Simulation summary

crystal & symmetry & system & method & remark & result & measured \\
\hline
LaYO3 & C2/m & - & PBEsol & - & energy of formation -3.52 eV per atom & - \\
TlPb7Te8 & Fm-3m & interstitial hydrogen atom (H_i) & r2SCAN+rVV10 & - & binding energy of one added H atom -0.56 eV; volume that one added H atom takes up 15.7 Å³; change of the cell's net moment with one H atom added 0.00 μB & - \\
ordered Ge0.125Si0.875 & R-3m & - & r2SCAN+rVV10 & - & density 2.75 g/cm³; energy above competing phases 4 meV/atom; cohesive energy 4.72 eV/atom & - \\
SrIn2S4 & Pnma & - & r2SCAN+rVV10 & - & computed band gap 1.97 eV & - \\
chalcopyrite CuGaS2 & I-42d & - & HSE06 & - & net moment 0.00 μB per atom & - \\
Ca7MgMn15BeP16 & P1 & - & r2SCAN & - & density 3.57 g/cm³; energy above competing phases 14 meV/atom; cohesive energy 4.00 eV/atom & - \\
V3Si5As & C2 & (201) surface & r2SCAN+rVV10 & - & work function 4.47 eV & - \\
HgSiI2 & Pmma & (101) surface & r2SCAN+rVV10 & - & surface energy 0.12 J/m² & - \\
K2Hg & P6_3/mmc & - & r2SCAN+rVV10 & - & density 3.10 g/cm³; energy above competing phases 112 meV/atom; cohesive energy 0.91 eV/atom; states at Fermi level 0.57 per eV per atom & - \\
Rb3B4C32 & P2/m & - & r2SCAN & - & density 1.99 g/cm³; energy above competing phases 21 meV/atom; cohesive energy 7.01 eV/atom; states at Fermi level 0.08 per eV per atom & - \\
InPO4 & I4_1/amd & - & r2SCAN+rVV10 & - & density 5.33 g/cm³; energy above competing phases 27 meV/atom; cohesive energy 5.18 eV/atom & InPO4 (orthorhombic, Cmcm): density = 4.91 g/cm³ (calculated from lattice parameters) \\
Li2La8Si6O24(O2) & P-3 & - & r2SCAN & - & volume 13.4 Å³ per atom & - \\
TlZr4Te5 & P3m1 & - & r2SCAN+rVV10 & - & energy of formation -0.95 eV per atom & - \\
Tl3VO4 & Imm2 & - & r2SCAN & - & computed band gap 2.81 eV & - \\
Ca3WO6 & P21/c & (001) surface & band alignment (HSE06, as a correction to r2SCAN) & from the mean of two faces 0.9 eV apart; about 1.6 eV more on a face of like energy & barrier for electrons from GaN by HSE06 1.43 eV & - \\
Hf2IrZn & Fm-3m & - & r2SCAN & - & volume 17.6 Å³ per atom & - \\
Mn5AlB6 & Pmmm & - & r2SCAN & - & surface energy of the lowest termination of the easiest face 1.68 J/m²; work function of the lowest termination of the easiest face 4.13 eV; share of Al in the easiest face as seen from above 87 % & - \\
Ca2Hf7O16 & P-31m & - & r2SCAN & - & energy of formation -3.67 eV per atom & - \\
AgPS3 & P42/mnm & - & r2SCAN+rVV10 & - & bulk modulus 21 GPa & - \\
ordered Ga0.5Al1.5O3 & Imma & ion: Cu, by: interstitial, directions: 1 & HSE06 (on a learned potential's structures, which DFT didn't relax again where its forces were small, with any size correction from that potential's own relaxations, and in HSE06's lattice) & - & migration barrier for interstitial Cu along the easiest path, by HSE06 3.80 eV & - \\
CaSc2Te4 & Pnma & - & r2SCAN & - & shear modulus 24 GPa; Young's modulus 61 GPa & - \\
OsSi2 (10-1) & C2/m & - & r2SCAN & - & surface energy 1.93 J/m² & - \\
YTiSbO6 & P312 & - & r2SCAN+rVV10 & - & net moment 0.00 μB per atom & - \\
TiNb8Ga8Sb7 & P4mm & - & r2SCAN+rVV10 & - & volume 19.0 Å³ per atom & - \\